wurtzite aluminum nitride, Be-Sc pair (BeAl–ScAl), charge +1, spin 1, about C1 symmetry, nucleus: Al with 4 N at 1.85 to 1.94 Å, 3.81 Å from the atom with the most spin by DD-PBE0 on HSE06 geometries -> ²⁷Al CQ 8.06 MHz, net spin within the atom's Voronoi cell -0.002 electrons
α-Al2O3 in R-3c, La on Al's site next to Zr on Al's site, charge +2, spin 1/2, about C1 symmetry, nucleus: Al with 6 O at 1.77 to 2.24 Å, 2.24 Å from the atom with the most spin by HSE06 -> ²⁷Al CQ -8.19 MHz, quadrupole asymmetry parameter 0.77, net spin within the atom's Voronoi cell -0.006 electrons, Ns↑ − Ns↓ in the atom's PAW sphere -0.002 electrons, p-orbital spin population in the atom's PAW sphere -0.004 electrons, integrated d spin density inside the atomic PAW sphere -0.001 electrons